Simulation summary

With PET-MAD-S 1.6 (machine-learned potential), we obtain for AlF₃ (No. 221) (biaxially strained by +2% in the (001) plane) an elastic strain energy of 9.282 meV atom⁻¹ and a ⟨σ∥⟩ (tension positive) of 6.111 GPa.
With GFN1-xTB (tight binding), we obtain for Co₃NiSi₈ (No. 221) (+2% strain along [110], no Poisson relaxation) an elastic strain energy of 3.584 meV atom⁻¹ and a σ_uniaxial (tensile > 0) of 3.787 GPa.